RPBE//r2SCAN+rVV10 gives the reaction Zr(CH3)4* → Zr vacancy + Zr(CH3)4(g) at a top Zr atom (originally bonded to 6 F) on β-ZrF4(-111) (1.80 nm² cell) (remark: not checked against measurements) a desorption energy of the etching product of -0.50 eV. r2SCAN+rVV10 predicts that the removal of one surface atom as ZnBr2(g) on initially bare amorphous InGaZnO4 surface after substitution of 2 Br for each of 1.7 O atoms per nm² (in-plane supercell area: 1.16 nm2) (remark: not checked against measurements; an upper bound; one patch of a glass that a learned potential made) has a ΔE_removal at the most favorable site found, with any ligands drawn from the surface of 3.32 eV. HSE06 gives interstitial H in amorphous In-Zn-O with an In/Zn atomic ratio of 1/5 (averaged across samples) (remark: a learned potential made the glass; not checked against measurements; the RPA puts such levels lower in energy) a +1/-1 charge-state transition level measured downward from the CBM (each charge at its preferred site, non-hydride configurations excluded at -1) of -0.92 eV. ωB97M-V//ωB97X-D3(BJ) gives the gas-phase dissociation HfCp2F2⁺ → HfCpF2 + Cp⁺ (remark: not checked against measurements) an energy of dissociation at 0 K of 3.98 eV. harmonic transition-state theory on r2SCAN+rVV10//rev-vdW-DF2 gives the reaction NBN* → BN* + N* on Ir(111) (remark: the same calculation in rev-vdW-DF2 missed its lab check on barriers) a log10 kf(200 °C) in s⁻¹ of 2.9, a log10 kf(300 °C) in s⁻¹ of 4.6, a log10 kf(400 °C) in s⁻¹ of 5.8 and a log10 of the reverse rate constant in s⁻¹ at 300 °C, per site at unit coverages of -0.8. rev-vdW-DF2//r2SCAN+rVV10 gives the removal of one surface atom as H2O(g) on rearranged configuration of a-Al2O3 with surface OH after HF adsorption at 0.9 molecules/nm² (in-plane supercell area: 1.11 nm2) (remark: not checked against measurements; a rebuilt layer, which a real surface needn't reach; an upper bound; one patch of a glass that a learned potential made) a ΔE_removal at the most favorable site found, with any ligands drawn from the surface of 1.11 eV. r²SCAN gives Be on Ru's site at the coherent twin boundary on (111) in Ru (Fm-3m, No. 225) a QTAIM charge of Be in the site adjacent to the fault plane of 1.40 e, a nearest-neighbor distance of Be on the site nearest the fault plane of 2.649 Å, a Bader charge of Be far from the fault of 1.32 e, a dNN(Be) far from the fault of 2.674 Å and a defect relaxation volume away from the fault, in the bulk-like region of -2.8 Å3. CCSD(T)//PBE0-D3(BJ) gives the gas-phase reaction [TiCl4]2 → 2 TiCl4 (remark: not checked against measurements; the dimer is a loose pair) a dissociation enthalpy at 298 K of 11.6 kJ mol⁻¹. ωB97X-D3(BJ) gives the gas-phase reaction MoOCl4 + SiF(OSiH3)3 → Mo(OSi(OSiH3)3)Cl4F (second reactant: a molecular model of a fluoride; surface modeled: silica) a r_Si–F (broken bond, product geometry) of 5.04 Å, a residual Si···F Mayer bond order in the product after cleavage of that bond of 0.00, a length of the newly formed Mo–F bond in the product of 1.84 Å, a Mayer bond order (MBO) of the newly formed Mo–F bond in the product of 0.97, a length of the newly formed Si–O bond in the product of 1.69 Å and a Mayer bond order (MBO) of the newly formed Si–O bond in the product of 0.86. r2SCAN+rVV10 predicts that Pd-doped Ta(110) with 0.25 ML Pd substituted in the surface layer (remark: the added element's arrangement is assumed) has an E_vac − EF of 4.5 eV. LAK ΔSCF on r2SCAN geometries gives an In atom (neighbours O at 2.09, 2.12, 2.17, 2.18, 2.19 and 2.26 Å; nearest metal Ga at 2.87 Å; 2.56 Å from the defect) at interstitial H (charge +1; as a hydroxyl; nearest metals In at 2.6 Å, In at 2.6 Å, In at 2.9 Å, In at 3.2 Å and Ga at 3.4 Å) in amorphous In-Ga oxide (In:Ga = 2:1) (remark: not checked against measurements; a learned potential made the glass; without the cell's charged background, about 0.2 eV higher per unit of positive charge) an EB(In 3d) − ⟨EB(In 3d, defect-free film)⟩ of -0.21 eV. r²SCAN gives the Al-C pair (Al on Cu's site and interstitial C) in Cu (Fm-3m, No. 225) (supercell of 108 sites, pair distance 3.20 Å, 3 shared host neighbours, C with 6 neighbouring Cu) a closest C-Cu contact of 1.90 Å.